polar orthorhombic HfO₂ (space group 29) with cation-site Ca at 3.12% and compensating O vacancies on 1.56% of the O sublattice, (001) film, equibiaxial strain -2%, one SQS realization (Hf₃₁CaO₆₃), lowest unconstrained path found for polarization switching in 32 f.u. by r2SCAN+rVV10 (remark: not checked against measurements) -> barrier height for polarization switching 30.0 meV per formula unit
Hf₀.₅Zr₀.₅O₂:Ce (Pca2₁, Ce on 6.25% of cation sites), uniform switching with polar-spacer interchange, (111) film, ε_biax = 0%, one quasirandom Hf₁₅Zr₁₅Ce₂O₆₄ cell by r2SCAN+rVV10 (remark: not checked against measurements) -> barrier height for polarization switching 50.7 meV per formula unit, energy of the switched state referenced to the as-built state, dopants staying on the same sites -0.3 meV per formula unit, spontaneous polarization P_s (half the switched charge along c) 51.2 μC/cm2, spontaneous polarization along the film normal 29.9 μC/cm2
polar o-phase of Hf₀.₅Zr₀.₅O₂ (Pca2₁), uniform switching with polar-spacer interchange, (111) film, ε_biax = -2%, one quasirandom Hf₁₆Zr₁₆O₆₄ cell by DFT (PBEsol) (remark: not checked against measurements) -> barrier height for polarization switching 46.1 meV per formula unit, spontaneous polarization P_s (half the switched charge along c) 58.2 μC/cm2
ZrO₂:Ti (Pca2₁, Ti on 6.25% of cation sites), (001) film, equibiaxial strain 0%, one SQS realization (Zr₃₀Ti₂O₆₄), lowest unconstrained path found for polarization switching in 32 f.u. by r2SCAN+rVV10 (remark: not checked against measurements) -> barrier height for polarization switching 28.2 meV per formula unit
wurtzite AlN containing 50 at.% lutetium relative to total cations, cell relaxed to zero stress, single Al₂₄Lu₂₄N₄₈ SQS, lowest-energy polarization inversion path found with no imposed uniformity, 48 f.u. by HSE06 on r2SCAN+rVV10 geometries (remark: not checked against measurements) -> barrier height for polarization switching 39.4 meV per formula unit
polar orthorhombic (Pca21) Hf0.5Zr0.5O2 with Gd on 3.12% of the cation sites, Ga on 3.12% of the cation sites and compensating vacancies on 1.56% of the O sites, stress-free, one quasi-random Hf15Zr15GdGaO63 cell, lowest unconstrained path found for polarization reversal in 32 formula units by HSE06 on r2SCAN+rVV10 geometries (remark: not checked against measurements) -> barrier height for polarization switching 30.6 meV per formula unit
(Zn, Zr)-codoped w-GaN with Zn on 8.33% and Zr on 8.33% of cation sites, zero stress, one Ga₄₀Zn₄Zr₄N₄₈ SQS supercell, coherent switching path through the planar layered-hexagonal structure by r2SCAN meta-GGA (remark: not checked against measurements) -> barrier height for polarization switching 368.2 meV per formula unit, energy of the switched state referenced to the as-built state, dopants staying on the same sites 0.4 meV per formula unit, spontaneous polarization P_s (half the switched charge along c) 126.2 μC/cm2
polar orthorhombic HfO₂ (space group 29) with cation-site Mg at 3.12% and compensating O vacancies on 1.56% of the O sublattice, (111) film, equibiaxial strain -3%, one SQS realization (Hf₃₁MgO₆₃), lowest unconstrained path found for polarization switching in 32 f.u. by DFT-LDA (remark: not checked against measurements; the path passes a structure below both polar states) -> barrier height for polarization switching 24.0 meV per formula unit
polar orthorhombic (Pca21) HfO2 with Mn on 9.38% of the cation sites and compensating vacancies on 4.69% of the O sites, stress-free, one quasi-random Hf29Mn3O61 cell, lowest unconstrained path found for polarization reversal in 32 formula units by r2SCAN+rVV10 (remark: not checked against measurements; the polar phase is strongly distorted) -> barrier height for polarization switching 54.9 meV per formula unit
HfO₂:Ce (Pca2₁, Ce on 6.25% of cation sites), uniform switching with polar-spacer interchange, (111) film, ε_biax = +3%, one quasirandom Hf₃₀Ce₂O₆₄ cell by DFT (PBEsol) (remark: not checked against measurements) -> barrier height for polarization switching 40.9 meV per formula unit, energy of the switched state referenced to the as-built state, dopants staying on the same sites 0.0 meV per formula unit, spontaneous polarization P_s (half the switched charge along c) 42.9 μC/cm2
wurtzite GaN containing 12.5 at.% scandium relative to total cations, cell relaxed to zero stress, single Ga₄₂Sc₆N₄₈ SQS, lowest-energy polarization inversion path found with no imposed uniformity, 48 f.u. by DFT-LDA (remark: not checked against measurements) -> barrier height for polarization switching 106.6 meV per formula unit
wurtzite Al₀.₆₇Sc₀.₃₃N doped with Mg on 12.5% of cation sites and charge-compensated by vacancies on 4.17% of the N sites, cell relaxed to zero stress, single Al₂₆Sc₁₆Mg₆N₄₆ SQS, lowest-energy polarization inversion path found with no imposed uniformity, 48 f.u. by r2SCAN+rVV10 (remark: not checked against measurements; its saddle is one of uniform reversal) -> barrier height for polarization switching 15.0 meV per formula unit
wurtzite AlN containing 27.1 at.% scandium relative to total cations, (0001) film, equibiaxial strain +1%, one SQS realization (Al₃₅Sc₁₃N₄₈), lowest unconstrained path found for polarization switching in 48 f.u. by r2SCAN+rVV10 (remark: not checked against measurements) -> barrier height for polarization switching 65.8 meV per formula unit
polar orthorhombic ZrO₂ (space group 29) with cation-site Ca at 3.12% and compensating O vacancies on 1.56% of the O sublattice, (111) film, equibiaxial strain +2%, one SQS realization (Zr₃₁CaO₆₃), lowest unconstrained path found for polarization switching in 32 f.u. by HSE06 on r2SCAN+rVV10 geometries (remark: not checked against measurements) -> barrier height for polarization switching 13.6 meV per formula unit
polar orthorhombic (Pca21) HfO2 with La on 6.25% of the cation sites, Gd on 6.25% of the cation sites and compensating vacancies on 3.12% of the O sites, stress-free, one quasi-random Hf28La2Gd2O62 cell, uniform polarization reversal with oxygen crossing the cation planes, through Pbcm by r2SCAN meta-GGA (remark: not checked against measurements) -> barrier height for polarization switching 171.3 meV per formula unit, energy of the switched state referenced to the as-built state, dopants staying on the same sites -2.3 meV per formula unit, spontaneous polarization P_s (half the switched charge along c) 71.6 μC/cm2
polar orthorhombic Hf₀.₅Zr₀.₅O₂ (space group 29) with cation-site Fe at 18.8% and compensating O vacancies on 4.69% of the O sublattice, cell relaxed to zero stress, single Hf₁₃Zr₁₃Fe₆O₆₁ SQS, all units switched together via the tetragonal structure by DFT (PBEsol) (remark: not checked against measurements; an electronic state is unsure; the tetragonal structure is no minimum here, so the path may pass by others) -> barrier height for polarization switching 33.8 meV per formula unit, energy of the switched state referenced to the as-built state, dopants staying on the same sites 14.0 meV per formula unit, spontaneous polarization P_s (half the switched charge along c) 43.7 μC/cm2
wurtzite AlN with Sc on 16.7% of the cation sites, (0001) film at +3% biaxial strain, one quasi-random Al40Sc8N48 cell, lowest unconstrained path found for polarization reversal in 48 formula units by r2SCAN meta-GGA (remark: not checked against measurements) -> barrier height for polarization switching 58.7 meV per formula unit
wurtzite Al0.67Sc0.33N with La on 8.33% of the cation sites, stress-free, one quasi-random Al28Sc16La4N48 cell, lowest unconstrained path found for polarization reversal in 48 formula units by r2SCAN+rVV10 (remark: not checked against measurements) -> barrier height for polarization switching 58.4 meV per formula unit
(Mg, Ta)-codoped w-AlN with Mg on 25% and Ta on 12.5% of cation sites, (0001) film, equibiaxial strain -2%, one SQS realization (Al₃₀Mg₁₂Ta₆N₄₈), lowest unconstrained path found for polarization switching in 48 f.u. by DFT (PBEsol) (remark: not checked against measurements) -> barrier height for polarization switching 64.0 meV per formula unit
polar orthorhombic (Pca21) ZrO2 with Ba on 3.12% of the cation sites and compensating vacancies on 1.56% of the O sites, (001) film at -2% biaxial strain, one quasi-random Zr31BaO63 cell, uniform polarization reversal with the polar and spacer layers swapping roles by r2SCAN+rVV10 (remark: not checked against measurements) -> barrier height for polarization switching 66.5 meV per formula unit, energy of the switched state referenced to the as-built state, dopants staying on the same sites 38.9 meV per formula unit, spontaneous polarization P_s (half the switched charge along c) 55.5 μC/cm2
(Zn, Hf)-codoped w-AlN with Zn on 12.5% and Hf on 12.5% of cation sites, cell relaxed to zero stress, single Al₃₆Zn₆Hf₆N₄₈ SQS, lowest-energy polarization inversion path found with no imposed uniformity, 48 f.u. by HSE06 on r2SCAN+rVV10 geometries (remark: not checked against measurements) -> barrier height for polarization switching 66.8 meV per formula unit
polar orthorhombic ZrO₂ (space group 29) with cation-site Sc at 6.25% and compensating O vacancies on 1.56% of the O sublattice, (001) film, equibiaxial strain +1%, one SQS realization (Zr₃₀Sc₂O₆₃), lowest unconstrained path found for polarization switching in 32 f.u. by DFT (PBEsol) (remark: not checked against measurements; the path passes a structure below both polar states) -> barrier height for polarization switching 22.1 meV per formula unit
wurtzite AlN containing 8.33 at.% boron relative to total cations, (0001) layer under equibiaxial strain of 0%, one Al₄₄B₄N₄₈ special quasi-random cell, domain-wall-free polarity inversion through the h-BN-like layered structure by HSE06 on r2SCAN+rVV10 geometries (remark: not checked against measurements) -> barrier height for polarization switching 395.6 meV per formula unit
polar orthorhombic HfO₂ (space group 29) with cation-site Co at 3.12% and compensating O vacancies on 1.56% of the O sublattice, no applied stress, Hf₃₁CoO₆₃ quasirandom supercell (one configuration), homogeneous reversal via polar-spacer layer interchange by DFT-LDA (remark: not checked against measurements; another path to the same state is lower) -> barrier height for polarization switching 141.6 meV per formula unit